Simulation summary

We ran WC on SrO [P63/mmc] (started as P63/mmc) and found that its calculated band gap E_g is 3.01 eV. When SrO (Fm-3m) is measured, the band gap is 5.7 eV.